Simulation summary

Compound	Space group	Case	Theory	Work function [eV]
ZnAl₂	P3̄m1, no. 164	(011̄2) surface	r²SCAN	4.11
Ta3Ni7	P-1	(-321) surface, no spin	r2SCAN+rVV10	4.83
Pr₅As₄S	I4/m, no. 87	(310) surface	r²SCAN	3.28
ScTi4N5	Immm	(105) surface	r²SCAN	2.51
PrPd₂Sn₄	Cmcm, no. 63	(100) surface	r2SCAN+rVV10	4.59
Li₂Ni₃Zn₄	P3̄m1, no. 164	(112̄0) surface, no spin	r²SCAN	4.12
epsilon-Ag₃Sn	Pmmn, no. 59	(021) surface	r²SCAN	4.34
YRu₃B₂	P6/mmm, no. 191	(213̄1) surface	r²SCAN	3.98
Hf₉Re₄As	P6₃/mmc, no. 194	(213̄0) surface	r²SCAN	3.36
Fe2CrAl	F-43m	(210) surface	r²SCAN	4.27
Y₂Tc₂C₃	C2/m, no. 12	(201̄) surface	r²SCAN	2.78
La₂InTe	Fm3̄m, no. 225	(211) surface	r²SCAN	3.09